DFT results

- PtS4Se2Sn2 in #8, atomically thin sheet, 1 layer: HSE06+D3 (remark: doubtful) E_vac − E_CBM 4.57 eV
- (110)-oriented MoTaW2 surface in #99, 6.7 Å film: SG4 N(E) within ~0.2 eV of EF 1.010 states/eV per atom
- IrNb2Pd, slab cut parallel to the (110) plane, about 8 Å thick, with Ti for the outermost Nb: HSE06 WF 4.13 eV
- In3Se4 in #166, Be_In (3-fold site), 1 in 12: r²SCAN+D3(BJ) N(E) within ~0.4 eV of EF 0.162 states/eV per atom
- AsGaNa in #12: r2SCAN computed minimum vertical band gap 0.744 eV
- Ag5InSn in P4/mmm, neutral In vacancy, 28-atom cell, from the pure elements: r²SCAN+SOC (remark: doubtful: it includes the strain energy of another functional's geometry) defect formation energy 1.11 eV
- Mg15Mn in #187, neutral V_Mg (site 5 of 5), 48-atom cell: PBEsol (remark: doubtful) cell spin magnetic moment 11.45 μB
- SrInClBr2 in P21/m, (010) surface, 7.1 Å film: HSE06 surface energy 0.17 J/m^2
- oP10-B4Cr: WC (remark: doubtful: it includes the strain energy of another functional's geometry) E_form -0.34 eV atom⁻¹
- BSe, C substituting for B in a sheet, 1 in 32: HISS (remark: doubtful) E_vac − E_CBM 2.84 eV
- CsK3Au2Sb2 in Pm, neutral K vacancy (site 2 of 3), 32-atom cell: r²SCAN+D3(BJ) cell spin magnetic moment 1 μB, largest single-site spin moment (m_max) 0.085 μB
- Cs2H2Pd in #139: r2SCAN bulk modulus K 14 GPa
- Co3Ni2Pt, slab cut parallel to the (001) plane, about 10 Å thick: r2SCAN N(E) within ~0.2 eV of EF 0.903 states/eV per atom, largest single-site spin moment (m_max) 2.122 μB
- Al4Ga2PdY in #123, neutral Al_Y, 32-atom cell, from the pure elements: TM (remark: doubtful: it includes the strain energy of another functional's geometry) defect formation energy 3.81 eV
- AlCoHfIr in #216: PBEsol θD from elastic constants 345.1 K
- AgTa8 in #139: WC N(E) within ~0.2 eV of EF 0.888 states/eV per atom
- (101)-oriented HfSiTi surface in #129, 9.9 Å film: HSE06 WF 3.09 eV
- Ge5S2SeTe2 in #8, P_S (site 1 of 2), 25% P: HSE06 computed HOMO-LUMO energy gap ΔEHL 0.000 eV
- Cu4CoSn2S7 in C2: r2SCAN (remark: not the ground state) bulk modulus K 77 GPa
- B3P2Sb in #156, neutral V_B (site 5 of 6), 48-atom cell: r2SCAN (remark: doubtful: the moment doesn't fit the electron count, so bands are partly filled on this k-mesh) cell spin magnetic moment 1.375 μB, largest single-site spin moment (m_max) 0.213 μB
- S3SeSnZr in #44, Ga_Sn, 1 in 4: LAK (remark: doubtful: it includes the strain energy of another functional's geometry) substitution energy 0.23 eV
- (10-10)-oriented LaNiP2Sc surface in #186, 3.5 Å film: PBEsol+DMFT largest long-lived d-shell local moment in the paramagnetic state 0.134 μB, max. instantaneous d moment 1.010 μB
- TaWMo4Al2 in R-3m, (11-20) surface, 11.1 Å film: r2SCAN surface energy 2.44 J/m^2
- CGe5Sn2 in #6, neutral Sn_i, 32-atom cell: r2SCAN (remark: doubtful: the result may have an error that comes from the set-up or the analysis) maximum host-atom displacement Δr_max 3.941 Å
- Ag2InLa5 in #140, neutral Ag_La (14-fold site), 32-atom cell: mTASK N(E) within ~0.4 eV of EF 0.907 states/eV per atom
- Al7Ti in #10, Ta_Ti, 1 in 4: PET-OMat-S (machine-learned potential) substitution energy 0.33 eV
- (110)-oriented half-Heusler AsIrTi surface, 4.2 Å film: HISS+SOC computed minimum vertical band gap 0.697 eV
- In3S4 in #227, Ni_In (4-fold site), 16.7% Ni: r2SCAN N(E) within ~0.4 eV of EF 0.234 states/eV per atom, DOS spin polarization near EF -93.99 %, cell spin magnetic moment 1.016 μB, largest single-site spin moment (m_max) 0.914 μB
- (100)-oriented AuBaIn3 surface in #107, 9.5 Å film: PBEsol WF 3.53 eV
- YPt2Al in P63/mmc, (10-10) surface, 3.7 Å film: PET-OMAD-S (machine-learned potential) surface energy 1.93 J/m^2
- BrCsO3 in #160: PBEsol+D3 (remark: doubtful: it includes the strain energy of another functional's geometry) E_form -0.88 eV atom⁻¹ [measured: formation enthalpy = -374.5 kJ/mol, or -0.7763 eV/atom (single crystal, 298 K)]
- CHfNbSn, slab cut parallel to the (10-10) plane, about 8 Å thick, with Pb for the outermost Sn: optB86b-vdW WF 3.90 eV